Ga3Br5 [Cc]
functional: r2SCAN+rVV10
computed energy gap: 2.6 eV

MnSi2 [Cmcm, orthorhombic]
functional: r2SCAN
computed energy gap: 0.0 eV

Mo2Sc [P4/nmm, tetragonal]
functional: r2SCAN
computed energy gap: 0.0 eV

HfZnN [Pmm2, orthorhombic]
functional: r2SCAN
computed energy gap: 0.0 eV

GaBiO3 [Cmcm, orthorhombic]
functional: HSE06
computed energy gap: 3.3 eV

SrP2O6 [P21]
functional: HSE06
computed energy gap: 7.7 eV
expt.: SrP2O6 (amorphous): optical gap 6.8 eV (VUV transmission edge)

KSbF6 [Fm-3m, cubic]
functional: HSE06
computed energy gap: 8.0 eV

Bi2Sb3P3 [C2/m, monoclinic]
functional: r2SCAN+rVV10
computed energy gap: 0.0 eV

Mo2MgO7 [Pa-3, cubic]
functional: HSE06
computed energy gap: 5.1 eV

AuRuTa2 [Fm-3m, cubic]
functional: r2SCAN
computed energy gap: 0.0 eV

Te2Se2O3 [P1]
functional: r2SCAN+rVV10
computed energy gap: 1.3 eV

HgCs2S2 [C2/m, monoclinic]
functional: HSE06
computed energy gap: 3.1 eV